Computed values

Task: estimate the DFT (PBEsol) result for a neutral Nb vacancy in NbTaC (P3m1, No. 156) (27-atom host supercell).
Answer: mean outward displacement of first-shell atoms from the defect site 0.076 Å and largest atomic shift in the host crystal 0.076 Å

Q: What does DFT (PBE) give for a neutral Si vacancy (site 3 of 4) in SiO2 (P1) (24-atom cell)?
A: The mean outward displacement of first-shell atoms from the defect site is -0.084 Å and the largest atomic shift in the host crystal is 0.779 Å.

Q: What does DFT (PBEsol) give for neutral P on the As site in ordered Ga0.75Al0.25P0.75As0.25 (R3m, No. 160) (32-atom host supercell)?
A: The mean outward displacement of first-shell atoms from the defect site is -0.056 Å and the largest atomic shift in the host crystal is 0.071 Å.

Q: What does DFT (PBEsol) give for a neutral Ge vacancy in ordered Ba0.5Sr0.5GeO3 (P4/mmm, No. 123) (40-atom host supercell)?
A: The mean outward displacement of first-shell atoms from the defect site is 0.202 Å and the largest atomic shift in the host crystal is 0.290 Å.

Task: estimate the DFT (PBEsol) result for neutral Mg on the Si site (site 2 of 2) in ordered MgSn0.25Ge0.25Si0.5N2 (P1, No. 1) (32-atom host supercell).
Answer: mean outward displacement of first-shell atoms from the defect site 0.248 Å and largest atomic shift in the host crystal 0.273 Å

Q: What does r2SCAN+D3(BJ) give for a neutral Se-on-Te antisite in Ga2TeSe (P63mc) (32-atom cell)?
A: The mean outward displacement of first-shell atoms from the defect site is -0.057 Å and the largest atomic shift in the host crystal is 0.057 Å.

Task: estimate the DFT (PBEsol) result for a neutral Te vacancy (site 1 of 3) in monoclinic Cr5Te8 (26-atom host supercell).
Answer: mean outward displacement of first-shell atoms from the defect site 0.081 Å and largest atomic shift in the host crystal 0.101 Å

Task: estimate the DFT (PBE) result for neutral Be on the Ru site in RuMnBe4 (P63mc, No. 186) (36-atom host supercell).
Answer: mean outward displacement of first-shell atoms from the defect site 0.005 Å and largest atomic shift in the host crystal 0.073 Å